Calculated properties

When silicon impurity at the CSL Σ5 (310)[001] symmetric tilt boundary in fcc copper (one segregated atom for every 0.81 nm² of boundary) is calculated with RPBE (remark: the same calculation in r2SCAN missed its lab check), the solute segregation energy to the lowest-energy site from a substitutional site in bulk Cu (negative if bound) is -0.31 eV.

When Ta at the coincidence interface of Cu(111) with Ti-terminated TiN(111) (most stable interstitial site, one solute atom per 0.66 nm², matched at 4:3 surface cells, rotated by 30°, TiN strained by -2.4% and -2.4%) is calculated with r2SCAN (remark: not checked against measurements; an idealized interface, with no sites tried inside the TiN), the solute binding energy relative to a substitutional site in bulk Cu, negative if bound is 0.86 eV.